crystal & space group & system & method & remark & result \\
\hline
CePd2Ga3(10-10) surface & #191 & - & r²SCAN & - & surface energy 1.15 J/m2 \\
MgZn4O5 & #156 & - & r²SCAN & - & energy of formation -1.88 eV/atom \\
MgTi3Co4(0001) surface & #166 & - & RPBE & on the Co side of (0001), next to Co and Ti & energy of NH3's fragments side by side in RPBE -1.51 eV \\
HoFe2Si2 & I4/mmm & - & r2SCAN with the RPA's correction & - & mean energy of a set of vacancies with the RPA's correction 2.39 eV \\
InSnCl3 & #148 & - & G0W0 with spin-orbit coupling & - & theoretical band gap 4.41 eV \\
YInSe3 & #160 & neutral selenium-site vacancy (V_Se), in the selenium-rich limit & r2SCAN+rVV10 & - & defect formation energy 2.24 eV \\
Sr17Cu18HgP18(11-21) surface & #164 & - & r²SCAN & perhaps lowered by a distortion & surface energy 0.93 J/m2 \\
Li2PdSb(311) surface & #225 & - & r2SCAN+rVV10 & - & work function 3.75 eV \\
Hf4TaC5(10-110) surface & #166 & - & r²SCAN & - & adsorption energy of O by r2SCAN -0.047 eV \\
NaGaSe2 & #33 & - & r²SCAN & - & volume 26.7 Å³/atom \\
KLa20Ag3S32 & #82 & - & r2SCANh & - & volume 23.9 Å³/atom \\
BaCdAsF & P4/nmm & - & HSE & - & complexity factor of the holes in HSE06 2.7; hole mass in HSE06, in the lightest direction 0.37 mₑ; least vertical distance from the holes' band to the next, near its edge, in HSE06 0.18 eV; assured complexity factor of the holes in HSE06 2.7; assured density-of-states mass of the holes in HSE06 1.07 mₑ \\